First-principles data

Task: estimate the r2SCAN+D3(BJ)-ATM result for Ba2ZnCd3O6 (C2) (remark: doubtful: the cell and its end members may not have kept one structure).
Answer: formation energy referenced to the Immm phases of BaZn2O3 and BaCd2O3 15.83 meV atom⁻¹